First-principles data

| formula | system | theory | remark | IR intensity per cell with the field normal to the surface [km/mol] |
|---|---|---|---|---|
| hydroxylated α-cristobalite SiO2(101) (single silanols, 4.9 OH/nm²) | band of the twist of CH2 bonded to two C (the higher in wavenumber of 2 such; one mode per cell) at the reacting site after the step O-H* + Ir(MeCp)(chd) → O-Ir(chd)* + MeCpH (chd = 1,3-cyclohexadiene), slab model with a cell area of 1.6 nm² | rev-vdW-DF2 | not checked against measurements; the product may have lower forms | 0.2 |